{"formula": "rhombohedral NiSnO3", "sg": "R3c", "xc": "mBJ", "max. atomic spin moment ms [μ_B]": 1.775}
{"formula": "rhombohedral Ni3PbSn", "sg": "R-3m", "xc": "DFT-PBE", "max. atomic spin moment ms [μ_B]": 0.000}